Computed values

crystal, space group, system, method, remark, transition level above valence band (+2/+1) [eV], transition level below conduction band (+2/+1) [eV]
La2MoO6, I41/acd, "O vacancy, site 16e at 0.24 0 0.25", DD-RSH-CAM, further charges may be stable, 3.90, 1.24